First-principles data

LAK on r2SCAN geometries run on non-crystalline In–Ga–Zn oxide with [In]:[Ga]:[Zn] = 3:2:1, O atom (neighbours Zn at 2.08 Å (which has 4 O), In at 2.15 Å (6 O), In at 2.18 Å (6 O), In at 2.23 Å (6 O); 2.7 Å from the defect) at an O vacancy (charge +2; the missing O was bonded to 1 Ga and 3 Zn; nearest metals Zn at 2.4 Å, Zn at 2.5 Å, Zn at 2.6 Å, Ga at 2.7 Å and In at 3.1 Å) (remark: such values missed their lab check; a learned potential made the glass) finished: quadrupole coupling C_Q of ¹⁷O = -2.02 MHz, field-gradient asymmetry η = 0.19